tetragonal Ga2 Zr3 in P4/mbm, no. 127; r2SCAN; reflectance at a wavelength of 450 nm 40 %; reflectance at a wavelength of 550 nm 42 %; reflectance at a wavelength of 633 nm 42 %; reflectance at a wavelength of 650 nm 43 %
monoclinic C15H17O4P in P21, no. 4; r2SCAN+rVV10; conduction-band density-of-states effective mass 4.7 m0; N_c at 300 K 2.6e+20 cm⁻³; splitting between the lowest and second-lowest conduction bands 0.00 eV; hole mass 2.4 m0; valence band DOS mass 3.6 m0; effective valence band density of states (300 K) 1.7e+20 cm⁻³
Cs2RbPaS4 in P2/m; r2SCAN+rVV10; ⟨V_Bader⟩(Cs) 39.7 Å³; ⟨V_Bader⟩(Rb) 27.1 Å³; ⟨V_Bader⟩(Pa) 19.6 Å³; ⟨V_Bader⟩(S) 34.6 Å³
monoclinic Mn1 Ni2 Te6 in C2/m, no. 12; r2SCAN+rVV10; occupation n_5p per Te atom 4.3; occupied Te 5p band center relative to the Fermi level -3.27 eV
orthorhombic Ba3 Hg10 In1 in Immm, no. 71; r2SCAN; unscreened Drude plasma energy 3.03 eV; minimum Drude plasma frequency over polarization directions 2.57 eV; lowest plasmon energy ħω_pl 6.72 eV; localised surface plasmon Q factor (−ε_1/ε_2) for 633 nm light 0.53; percentage of solar radiation absorbed by an opaque slab 34 %; visible light transmission (VLT) through a 10 nm film 25 %
monoclinic Br2 F16 Sb3 in C2/c, no. 15; r2SCAN+rVV10; zz component of the Br electric-field-gradient tensor in its principal axis system -87.3 ×10²¹ V/m²; EFG asymmetry (Br) 0.94; magnitude of the Br quadrupole coupling constant 652 MHz; maximum bromine nuclear quadrupole resonance (NQR) frequency 371 MHz
cubic Ni1 Pd1 Sc2 in Fm-3m, no. 225; r2SCAN; reflectance at a wavelength of 450 nm 31 %; reflectance at a wavelength of 550 nm 40 %; reflectance at a wavelength of 633 nm 48 %; reflectance at a wavelength of 650 nm 50 %
La4ZrAs5 in I4; r2SCAN+rVV10; abs. cross section per particle volume (small sphere in water, 400–700 nm) 12 μm²/μm³; abs. cross section per particle volume (small sphere in water, 700–1350 nm) 3.5 μm²/μm³
orthorhombic As3 Cu11 in Amm2, no. 38; r2SCAN; Fermi-level density of states 0.19 per eV per atom
orthorhombic Ca2 Ge3 Ni4 in Cmce, no. 64; r2SCAN; zz component of the Ca electric-field-gradient tensor in its principal axis system 1.13 ×10²¹ V/m²; EFG asymmetry (Ca) 0.86; magnitude of the Ca quadrupole coupling constant 1.11 MHz; maximum calcium nuclear quadrupole resonance (NQR) frequency 0.220 MHz
CuNi3Se4 in P-4m2; HSE06; magnitude of the largest Ni magnetic moment within atomic spheres 1.42 μ_B
MnPoI6 in P-31m; HSE06; calculated smallest direct band-gap energy E_g,dir 2.40 eV; calculated band gap including spin-orbit coupling 1.14 eV
hexagonal P1 Ti1 W1 in P-62m, no. 189; r2SCAN; calculated band-gap energy 0.00 eV
monoclinic Ca2 P1 Pt2 in C2/c, no. 15; r2SCAN (remark: metallic, and in good metals electrons carry most of the heat); bulk/shear modulus ratio 2.61; speed of longitudinal sound waves 3.97 km s⁻¹; transverse acoustic velocity 2.00 km s⁻¹; v_m 2.24 km s⁻¹; θ_D 246 K; minimum lattice contribution to the thermal conductivity 0.60 W/(m K)
Ti2V2Mo3 in C2/m; r2SCAN; distance between nearest vanadium atoms 2.60 Å; distance between the nearest vanadium and molybdenum atoms 2.64 Å; distance between nearest molybdenum atoms 2.68 Å; distance between the nearest titanium and molybdenum atoms 2.74 Å
tetragonal Br1 Cl2 Ge1 I1 Tl2 in I4mm, no. 107; r2SCAN+rVV10; occupation n_5p per I atom 5.2; occupied I 5p band centre relative to the VBM -2.32 eV; occupation n_4p per Br atom 5.4; occupied Br 4p band centre relative to the VBM -2.92 eV; occupation n_3p per Cl atom 5.4; occupied Cl 3p band centre relative to the VBM -4.07 eV